Pt2ZnAl [P4/mmm], (101) surface | r²SCAN+rVV10 | electron work function 4.82 eV
trigonal Cs2Au(01-13) surface [P-3m1, no. 164] | r²SCAN+rVV10 | electron work function 1.89 eV